Calculated properties

- ScAlGe (Cmcm), r2SCAN structure, axes a < c < b: r2SCAN + Boltzmann transport with a constant relaxation time (remark: this method missed its lab check on Hall coefficients for a constant mean free path; a component's sign depends on the scattering that is assumed) normal Hall coefficient at 295 K (low field along a, negative for n-type conduction) -0.407 ×10⁻¹⁰ m³/C, weak-field ordinary Hall coefficient at 295 K with the magnetic field along the b axis -3.00 ×10⁻¹⁰ m³/C, low-field ordinary Hall coefficient RH at 295 K for B ∥ c 6.02 ×10⁻¹⁰ m³/C, orientationally averaged weak-field ordinary Hall coefficient at 295 K 0.872 ×10⁻¹⁰ m³/C
- Hf2GaSb3 (P-4m2), r2SCAN structure: PBEsol + Boltzmann transport with a constant relaxation time (remark: the same calculation in r2SCAN missed its lab check on Hall coefficients for a constant mean free path; the mean Hall coefficient's sign depends on the scattering that is assumed; so anisotropic that a polycrystal's value can lie far from the mean) normal Hall coefficient at 295 K (low field along a, negative for n-type conduction) -3.67 ×10⁻¹⁰ m³/C, low-field ordinary Hall coefficient RH at 295 K for B ∥ c -0.776 ×10⁻¹⁰ m³/C, orientationally averaged weak-field ordinary Hall coefficient at 295 K -2.70 ×10⁻¹⁰ m³/C
- YRhB4 (Pbam), geometry optimized at the r²SCAN level, axis convention c < a < b: LAK + Boltzmann transport with a constant relaxation time (remark: the same calculation in r2SCAN missed its lab check on Hall coefficients for a constant mean free path; the mean Hall coefficient's sign depends on the scattering that is assumed) normal Hall coefficient at 295 K (low field along a, negative for n-type conduction) 1.92 ×10⁻¹⁰ m³/C, weak-field ordinary Hall coefficient at 295 K with the magnetic field along the b axis 5.55 ×10⁻¹⁰ m³/C, low-field ordinary Hall coefficient RH at 295 K for B ∥ c -4.41 ×10⁻¹⁰ m³/C, orientationally averaged weak-field ordinary Hall coefficient at 295 K 1.02 ×10⁻¹⁰ m³/C
- ditantalum silicide (I4/mcm), after r2SCAN structural relaxation: r2SCAN + SOC + Boltzmann transport with a constant relaxation time (remark: the same calculation in r2SCAN missed its lab check on Hall coefficients for a constant mean free path) normal Hall coefficient at 295 K (low field along a, negative for n-type conduction) -6.23 ×10⁻¹⁰ m³/C, low-field ordinary Hall coefficient RH at 295 K for B ∥ c -17.6 ×10⁻¹⁰ m³/C, orientationally averaged weak-field ordinary Hall coefficient at 295 K -10.0 ×10⁻¹⁰ m³/C